{"formula": "CuCo3Ge4", "sg": "Pm, #6", "xc": "PBEsol", "shear modulus μ [GPa]": 74, "Young's modulus E [GPa]": 191}
{"formula": "MoAl2O6", "sg": "P42/mnm, #136", "xc": "r2SCAN", "stabilization energy due to electron self-trapping [eV]": 0.27, "electron polaron level below the CBM [eV]": 1.05}